With HSE06-D3(BJ)//r2SCAN+rVV10 with a ωB97M-V cluster correction, we obtain for the etch step (*O)3Si(OH) + HF(g) → (*O)2SiF(OH) + *OH (HF breaking the Si-O back bond, with a neighbouring group of the surface as the proton's relay) on amorphous SiO2 with a surface concentration of 1.4 free –OH sites/nm² (at the Si atom initially coordinated to four O atoms at 1.62, 1.64, 1.64 and 1.66 Å, breaking the 1.64 Å bond, 1.45 nm² supercell) (remark: not checked against measurements; one patch of a glass that a learned potential made; one site of one small amorphous model; the surface is metastable, as it has a lower form) an E_ads = E(surface + reactant) − E(surface) − E(reactant) of -0.57 eV.
Calculations on a recoil event initiated on the antimony sublattice of Sb2Te3 (tetradymite-type (R-3m), 6-fold Te coordination of the PKA, 140 atoms, 0 K, r2SCAN+rVV10 lattice constants, PKA direction [-1 0.13 0.87 0.07] in four-index hexagonal notation, 18° from the nearest PKA→neighbour bond vector, passing 0.9 Å from the Te atom 2.8 Å along its path, one run with E_PKA = 32.6 eV) with r2SCAN molecular dynamics yield an E_kin of the PKA at 864.06 fs of 0.06 eV and an E_kin of the PKA at 1291.56 fs of 0.00 eV.